Simulation summary

Experimentally, SrRuO3 (perovskite, Pnma) has an ordered moment of 1.4 μB (for Ru, neutron diffraction). cubic SrRuO3 in Pm-3m was studied in rSCAN, where its density of states within about 0.2 eV of the Fermi level equals 0.236 states/eV per atom, its spin polarisation near the Fermi level equals -62.58 % and its largest spin moment on one atom equals 1.527 μB. Within HSE06, rhombohedral Ag6 Sn1 in R-3m is found to have a density of states within about 0.2 eV of the Fermi level of 0.231 states/eV per atom. Within GAM, tetragonal Al5 Cu4 Mn1 in P4/mmm (remark: doubtful) is found to have a density of states within about 0.2 eV of the Fermi level of 0.309 states/eV per atom. Within TM, trigonal Hf1 Pt1 Sn1 Te6 in P3m1 is found to have a density of states within about 0.2 eV of the Fermi level of 0.311 states/eV per atom. Within HSE06, tetragonal Al6 Mg1 Sc1 in P4/mmm (+0.5% biaxial strain in the (001) plane) is found to have a density of states within about 0.2 eV of the Fermi level of 0.302 states/eV per atom. VCr2B4 in Immm was studied in SCAN, where its density of states within about 0.2 eV of the Fermi level equals 0.558 states/eV per atom. tetragonal Bi2 Lu1 Y1 in P4/mmm (on the lattice of YUBi2) was studied in PBEsol, where its density of states within about 0.2 eV of the Fermi level equals 0.141 states/eV per atom and its mean Fermi velocity equals 5.983 10⁵ m/s. Y4SnSbS2 in P2/m (-2.4% biaxial strain in the (010) plane) was studied in HSE06, where its density of states within about 0.2 eV of the Fermi level equals 0.249 states/eV per atom, its energy relative to the unstrained cell equals 12.98 meV/atom and its mean in-plane stress, positive in tension equals -3.565 GPa.